According to r²SCAN ΔSCF on r²SCAN+rVV10 geometries, a C atom (bonded to H and 2 C) of intact adsorbed hexafluoroacetylacetone (enol) on clean monoclinic HfO₂(001) surface (coverage 0.95 per nm²) (remark: not checked against measurements; the surface is metastable, as it has a lower form; at best metastable, as a reacted form is lower; a bond of the surface opens) has a core-level C 1s binding-energy shift (relative to C bonded to H and 2 C in gaseous Hhfac) of -1.39 eV, an initial-state part of the C 1s shift (relative to C bonded to H and 2 C in gaseous Hhfac) of -0.01 eV and a final-state (screening) part of the C 1s shift (relative to C bonded to H and 2 C in gaseous Hhfac) of -1.38 eV.
According to r²SCAN ΔSCF on r²SCAN+rVV10 geometries, a C atom (in C4H10InO3; bonded to 2 H, O and C) of the adsorbed product of the step O-InEt2* + O3 → O-InEt(OOOEt)* (earlier: InEt3 binds at O-H and loses Et as C2H6) on α-cristobalite SiO2(101) with 4.9 single silanols per nm² (coverage 0.61 per nm²) (remark: not checked against measurements; the product may have lower forms) has a core-level C 1s binding-energy shift (relative to C bonded to 3 H and C in gaseous InEt3) of 1.63 eV, an initial-state part of the C 1s shift (relative to C bonded to 3 H and C in gaseous InEt3) of 2.35 eV and a final-state (screening) part of the C 1s shift (relative to C bonded to 3 H and C in gaseous InEt3) of -0.72 eV.
At the HSE06 ΔSCF on r²SCAN+rVV10 geometries level, a C atom (bonded to 3 H and N; one of 8 alike) of intact adsorbed Zr(NMe2)4 on pristine (0001) facet of α-phase Al₂O₃ (coverage 0.73 per nm²) (remark: not checked against measurements) shows a core-level C 1s binding-energy shift (relative to C bonded to 3 H and N in gaseous Zr(NMe2)4, a mean over 8 such atoms) of -0.28 eV.